Computed values

- Hf3Al7 [C2/m, No. 12]: r2SCAN N(E_F) 0.37 per eV per atom
- Tl2HfTe3O12 [R-3m, No. 166]: r2SCAN mean Tl Bader volume 32.3 Å3, mean Hf Bader volume 9.8 Å3, mean Te Bader volume 8.3 Å3, mean O Bader volume 14.3 Å3
- La2Ir3PdGe4 [P-4m2, No. 115]: r2SCAN La 5d partial density of states at the Fermi level per eV per La atom 0.67, La 4f partial density of states at the Fermi level per eV per La atom 0.075, Ir 5d partial density of states at the Fermi level per eV per Ir atom 0.65, Pd 4d partial density of states at the Fermi level per eV per Pd atom 0.50, Ge 4s partial density of states at the Fermi level per eV per Ge atom 0.036, Ge 4p partial density of states at the Fermi level per eV per Ge atom 0.39
- HfZrCS [P6_3mc, No. 186]: r2SCAN formation enthalpy -1.52 eV atom⁻¹
- YMn2GeC [Cmcm, No. 63]: r2SCAN theoretical band gap 0.00 eV
- Ti2V2GeSi [P4mm]: r2SCAN V–V nearest-neighbor distance 2.51 angstrom, shortest V–Si distance 2.53 angstrom, shortest V–Ge distance 2.58 angstrom, shortest Ti–Si distance 2.60 angstrom
- Ba2AgBiO6 [C2/m, No. 12]: HSE06 theoretical band gap 1.59 eV
- NiGe [C2/m, No. 12]: r2SCAN plasma energy ħω_p 4.71 eV, RMS Fermi velocity 5.70 ×10⁵ m/s, ρλ 13.7 ×10⁻¹⁶ Ω m², minimum plasma energy ħω_p 3.33 eV, maximum plasma frequency 6.33 eV, ρ × λ (best axis) 8.44 ×10⁻¹⁶ Ω m²
- Hf4Ir7Si6 [Im-3m]: r2SCAN shortest Ir–Si distance 2.48 angstrom, shortest Hf–Ir distance 2.84 angstrom
- Pr6Fe13Hg [I4/mcm, No. 140]: r2SCAN total magnetic moment μ_tot excluding 4f electrons 30.62 μB per formula unit, magnetisation excluding the 4f contribution 0.91 T, percentage spin polarisation at E_F without 4f moments -42
- Sr3AsP2 [P-62m, No. 189]: r2SCAN+rVV10 density-of-states mass of conduction electrons 0.50 mₑ, N_c at 300 K 8.7e+18 cm^-3, energy of the next conduction band above the lowest one 0.14 eV, valence-band hole effective mass 0.66 mₑ, m*_DOS,h 1.0 mₑ, valence band effective density of states N_v at 300 K 2.7e+19 cm^-3
- Ba2NCl [R-3m, No. 166]: r2SCAN+rVV10 magnitude of C_Q(N) 0.442 MHz, position of the highest-frequency peak in the nitrogen NQR spectrum 0.332 MHz, V_zz(Cl) 1.15 ×10²¹ V/m², η_Q(Cl) 0.00, magnitude of C_Q(Cl) 2.27 MHz, position of the highest-frequency peak in the chlorine NQR spectrum 1.13 MHz